Compound & Space group & Theory & G-modulus [GPa] & Elastic modulus [GPa] \\
\hline
Tb$_{2}$O$_{2}$Te & I4/mmm & DFT-r2SCAN & 44 & 112 \\
Th$_{3}$Hg$_{2}$C & Pmmn & DFT-PBEsol & 32 & 84 \\
Ti$_{8}$C$_{5}$ & R$\bar{3}$m & DFT-PBEsol & 123 & 301 \\
Ba$_{3}$SnBr$_{2}$ & Immm & r²SCAN+rVV10 & 11 & 28 \\
HfTeS & P3m1 & r²SCAN+rVV10 & 22 & 54 \\
L21 Ni$_{2}$MnSi & - & DFT-r2SCAN & 41 & 115 \\
CsLuS$_{2}$ & P6$_{3}$/mmc & DFT-r2SCAN & 29 & 73 \\
Y$_{2}$Te$_{5}$ & Cmcm & r²SCAN+D4 & 24 & 61 \\
ordered In$_{0.5}$Ga$_{1.5}$O$_{3}$ & Cm & DFT-r2SCAN & 56 & 141 \\
YTiSi & P4/nmm & DFT-r2SCAN & 61 & 150 \\
BaYAgTe3 & Cmcm & r²SCAN+rVV10 & 21 & 53 \\
Y$_{3}$Zr$_{2}$N$_{4}$ & P$\bar{3}$m1 & DFT-r2SCAN & 75 & 194 \\